DFT results

| Compound | Symmetry | Case | Theory | Result |
|---|---|---|---|---|
| trigonal Bi₂ZrHf₃As₂ | P3m1 | - | DFT-PBEsol | lowest q = 0 optical phonon frequency ν_opt (minus sign if imaginary) 68.55 cm⁻¹ |
| AgScAs₂ | - | film, in (101) orientation,, approximately 11 Å thick, indexed in the ordered unit cell, with Li on the outermost Ag sites | hybrid DFT (HSE06) | workfunction 3.09 eV |